Simulation summary

According to r²SCAN+rVV10 on rescaled r²SCAN geometries, the V_N–Br complex in TiAlN2 (space group I4_1/amd) (Br next to 3 Al and 3 Ti and 10 N, including the vacancy's formation, Br taken from Br2 gas, removed N referred to the pure element) (remark: not checked against measurements) has a solution energy without ZPE correction of 7.91 eV and a heat of solution with the ZPE correction calculated in r2SCAN of 7.95 eV.

According to RPBE on r²SCAN geometries, an Au_i center in Ta4N3 (space group I4/mmm) (vacancy-ordered rock-salt structure) (remark: not checked against measurements) has an E_sol(Au) vs. bulk Au of 5.89 eV.

According to r²SCAN on r²SCAN+rVV10 geometries, one He atom in glassy SiO_x at x = 1.75 (Si40O70 structural model) (at one cell's lowest site, centred 3.13 Å from the nearest atom of the undisturbed glass, closest contact He to O 3.12 Å) (remark: not checked against measurements; the glass is a bond-switching model) has a solution energy E_sol (gas-phase reference, negative = bound) of -0.01 eV.

According to r²SCAN+rVV10 on r²SCAN geometries, a single Ir interstitial in low-density amorphous SiO2 (charge 0, mean over cells' lowest sites) (remark: not checked against measurements; the glass is a bond-switching model) has an incorporation energy with respect to bulk Ir of 4.70 eV and a dissolution energy with respect to a free Ir atom of -2.88 eV.